r2SCAN meta-GGA predicts that BeB2N2 in P3m1 has an atomic volume of 6 Å³/atom. r2SCAN meta-GGA predicts that Cs2In3 in No. 139 has a width of the energy window where the principal components of Re ε differ in sign of 0.00 eV, a chroma √(a*² + b*²) of 3, a L* of 79, a redness (a*) of -2, a CIE 1976 colour parameter b* of 2 and a flat-surface solar absorptance of 49 %.